RbNaMnS₃ (space group P1̄, No. 2) was studied in r2SCAN+rVV10, where its magnetization equals 0.25 T and its Fermi-level spin polarization equals 100 %.